r2SCAN meta-GGA run on indium gallium zinc oxide (InGaZnO4) (P2/m), nitrogen replacing oxygen (N_O), compositionally ordered alloy (remark: N_O(+4) may not be converged) finished: transition level above valence band (+4/0) = -0.01 eV
r2SCAN meta-GGA run on K3(CO3)F(10-14) slab (R-3c), K-terminated, with O beneath finished: outer atoms move out from slab middle (K) = -0.21 Å